DFT results

compound, symmetry, functional, remark, "E_mix (ref. VFeP and TaFeP, both Pnma) [meV per atom]"
TaVFe2P2, Pmn21, MS1, doubtful: it includes the strain energy of another functional's geometry, 4.244